DFT results

RPBE//r2SCAN+rVV10 gives the reaction NH2(g) + H* → NH3(g) (abstraction by a radical) at a surface Si atom on 4H-SiC(0001) surface covered with H atoms (0.98 nm² supercell) (remark: not checked against measurements) an adsorption energy prior to reaction (negative values indicate binding) of 0.03 eV, a ΔE_rxn (separated reactants → separated products) of -1.04 eV, a pre-desorption reaction energy E_rxn (vs. separated reactants) of -1.00 eV and an energy cost of releasing the product molecule from the surface into the gas phase of -0.04 eV. r2SCAN+rVV10 gives the reaction Si2H6(g) → SiH3* + SiH3* (dissociative adsorption) at the two atoms of one dimer (bare Si and bare Si) on otherwise H-passivated Si(001)-2×1 surface (2.36 nm² surface cell) (remark: not checked against measurements) an adsorption energy prior to reaction, negative for binding of -0.46 eV and an E_rxn (product vs. separated reactants) of -2.69 eV. ωB97M-V//r2SCAN+rVV10 predicts that the reaction SiMe3(NMe2) → SiMe3* + NMe2* (dissociative adsorption) on MgO(100) clean surface (1.41 nm² surface cell) (remark: not checked against measurements) has an adsorption energy prior to reaction, negative for binding of -0.95 eV and an E_rxn (product vs. separated reactants) of 0.23 eV. ωB97M-V//r2SCAN+rVV10 gives the reaction GeH4(g) + Cl* → GeH3* + HCl(g) (exchange with a surface group; the two bonds swap partners) at a surface Ge atom next to Si on Cl-covered Si(001)-2×1 (2.36 nm² surface cell) (remark: not checked against measurements) an adsorption energy prior to reaction, negative for binding of -0.16 eV, a ΔE_rxn from the separated reactants to the separated products of 0.02 eV and a pre-desorption reaction energy, from separated reactants to adsorbed products of 0.11 eV. r2SCAN+rVV10 predicts that the etch step (*O)2SiF2 + PF3(g) → (*O)SiF3 + *OPF2 (PF3 breaking the Si-O back bond) on hydroxylated (0001) surface of α-quartz SiO2 with 9.7 geminal Si-OH groups per nm² (1.44 nm² surface cell) (remark: not checked against measurements) has a pre-reaction adsorption energy (negative = favorable) of -0.27 eV, an energy of reaction (infinitely separated reactants to product) of 1.51 eV and a net energy change from non-interacting reactants to product at the preferred site among those tested of 1.01 eV. HSE06-D3(BJ)//r2SCAN+rVV10 predicts that the etch step *AlF3 + HCl(g) → *AlF3-Cl + H (on 1 O) (HCl splitting its H-Cl bond) on fluorinated α-Al2O3(1-102), with 8.2 terminal F and 8.2 bridging F per nm² (1.22 nm² surface cell) (remark: not checked against measurements; the surface is metastable, as it has a lower form) has a pre-reaction adsorption energy (negative = favorable) of -0.20 eV. rev-vdW-DF2//r2SCAN+rVV10 predicts that the ligand transfer F* + AlCl(CH3)2 → Cl* + AlF(CH3)2, which hands Cl to a top Ga atom (originally bonded to 3 F and 2 O; already with 2 Cl in place of as many F) on fluorinated (010)-oriented beta-phase Ga2O3, fluorine areal density 11.6×10¹⁴ cm⁻² (1.37 nm² surface cell) (remark: not checked against measurements; the surface is metastable, as it has a lower form) has a pre-reaction adsorption energy, negative for a bound state of -1.89 eV. rev-vdW-DF2//r2SCAN+rVV10 gives the ligand transfer O* + NbF5 → O-NbF4* + F*, which hands F to a top W atom (originally bonded to 5 O) on clean (001) facet of m-WO3 (1.08 nm² surface cell) (remark: not checked against measurements) a pre-reaction adsorption energy, negative for a bound state of -1.26 eV and an energy change of reaction from isolated reactants to product, best site found of -0.54 eV. HSE06-D3(BJ)//r2SCAN+rVV10 with a CCSD(T) cluster correction predicts that the etch step (*N)2(*NH)SiCl + H2O(g) → (*N)2(*NH)Si(OH) + HCl(g) (H2O replacing Cl) on β-phase Si3N4 (0001) surface functionalized with chlorine at 6.0 atoms/nm² and NH at 6.0 groups/nm² (1.50 nm² surface cell) (remark: not checked against measurements) has a pre-reaction adsorption energy (negative = favorable) of -0.16 eV, a ΔE (separated reactants → separated products) of -0.21 eV, an energy change on forming the adsorbed products from the separated reactants of -0.49 eV and an energy required to desorb the volatile reaction product of 0.28 eV. RPBE//r2SCAN+rVV10 gives the etch step *TiBr + HBr(g) → *TiBr-Br + H (on 1 O) (HBr splitting its H-Br bond; once the site has reacted with 1 HBr) on clean TiO2 anatase (101) (1.16 nm² surface cell) (remark: not checked against measurements) a pre-reaction adsorption energy (negative = favorable) of -0.08 eV. HSE06-D3(BJ)//r2SCAN+rVV10 predicts that the reaction Ge-H* + ZnEt2 → Ge-ZnEt* + C2H6 (ligand exchange on a hydrogen-ended surface) on H-terminated Ge(100)-(2×1) with one H per dimer atom (1.28 nm² surface cell) (remark: not checked against measurements) has an adsorption energy prior to reaction, negative for binding of -0.69 eV, a ΔE_rxn from the separated reactants to the separated products of -1.44 eV, a pre-desorption reaction energy, from separated reactants to adsorbed products of -1.68 eV and an E_des (product) of 0.24 eV. r2SCAN+rVV10 gives the reaction O-Ta(NMe2)4* + H2O → O-Ta(NMe2)3(OH)* + HNMe2 (co-reactant's ligand exchange; following O-H* + Ta(NMe2)5 → O-Ta(NMe2)4* + HNMe2; the grafted Ta is bonded to two O of the surface) on amorphous InGaZnO4 with 6.9 OH groups per square nanometer (1.16 nm² surface cell) (remark: not checked against measurements; one patch of a glass that a learned potential made) an adsorption energy prior to reaction, negative for binding of -0.91 eV, a ΔE_rxn from the separated reactants to the separated products of -0.68 eV, a pre-desorption reaction energy, from separated reactants to adsorbed products of -0.93 eV and an E_des (product) of 0.25 eV. ωB97M-V//r2SCAN+rVV10 predicts that the reaction PH3(g) → PH2* + H* (dissociative adsorption; PH2 goes to the Ga atom and H to the As atom) at two bonded surface atoms (bare Ga and bare As) on clean In0.5Ga0.5As(110) surface (1.46 nm² surface cell) (remark: not checked against measurements; one random arrangement of the alloy) has an adsorption energy prior to reaction, negative for binding of -0.72 eV and an E_rxn (product vs. separated reactants) of -0.50 eV. ωB97M-V//r2SCAN+rVV10 gives the ligand transfer F* + Hhfac → hfac* + HF, which hands hfac to a top Hf atom (originally bonded to 6 F) on (-111) HfF4 (1.78 nm² surface cell) (remark: not checked against measurements) a pre-reaction adsorption energy, negative for a bound state of -1.13 eV, a ΔE_rxn (separated reactants → separated products) of -0.65 eV, an energy of the adsorbed product state with respect to the separated reactants of -1.16 eV and a reaction energy of the product desorption step of 0.51 eV. rev-vdW-DF2//r2SCAN+rVV10 gives the etch step HCl(g) → Cl (on 2 Ru) + H (on 2 Ru) (HCl breaking its H-Cl bond) on bare RuAl(110) (1.00 nm² cell) (remark: not checked against measurements; its electronic state is in doubt; r2SCAN+rVV10's magnetism here may be an artefact) a pre-reaction adsorption energy, negative for a bound state of -0.41 eV. rev-vdW-DF2//r2SCAN+rVV10 predicts that the reaction N-H* + ZrCp(NMe2)3 → N-Zr(C5H5)(NMe2)2* + HNMe2 (first ligand exchange) on AlN(10-10) surface with every top-layer Al capped by one NH2 and every top-layer N capped by one H (0.93 nm² surface cell) (remark: not checked against measurements) has an adsorption energy prior to reaction, negative for binding of -0.79 eV, a ΔE_rxn from the separated reactants to the separated products of -0.29 eV, a reaction energy ΔE, separated reactants → separated products, at the most favorable site found of -0.38 eV and a pre-desorption reaction energy, from separated reactants to adsorbed products of 0.05 eV. rev-vdW-DF2//r2SCAN+rVV10 predicts that the ligand transfer F* + Hhfac → hfac* + HF, which hands hfac to a top Mg atom (originally bonded to 5 F) on (110) MgF2 (1.58 nm² surface cell) (remark: not checked against measurements) has a pre-reaction adsorption energy, negative for a bound state of -1.24 eV and a ΔE_r between separated reactants and separated products, surface in its lowest-lying structure found of -0.41 eV. HSE06-D3(BJ)//r2SCAN+rVV10 predicts that the etch step Br2(g) → Br (on 1 Ga) + Br (on 1 N) (Br2 breaking its Br-Br bond) on pristine GaN(10-10) (0.99 nm² surface cell) (remark: not checked against measurements) has a pre-reaction adsorption energy (negative = favorable) of -1.33 eV and an energy of reaction (infinitely separated reactants to product) of -2.22 eV.